With DFT (r2SCAN), we obtain for hcp cadmium metal (0001) [P6_3/mmc] (10.6 Å thick film) (remark: doubtful: it includes the strain energy of another functional's geometry) a specific surface energy of 0.25 J m⁻². When Cd (phase not stated) is measured, the mean surface energy is 0.675 J/m² (563 to 573 K).
With DFT-PBEsol, we obtain for a (111) film of tin (Sn) (roughly 8 Å in thickness, outermost Sn sites occupied by Sb) a calculated band gap E_g of 0.00 eV.